Computed values

At the r2SCAN+rVV10 level, SrPbSCl₂ [P2/m] shows a D_calc of 4.520 g/cm^3, a mean NN distance of 2.888 Å, a unit-cell edge length a of 7.436 Å, a lattice parameter b of 4.301 Å, a lattice constant c of 9.468 Å and a conventional-cell β of 105.1 °.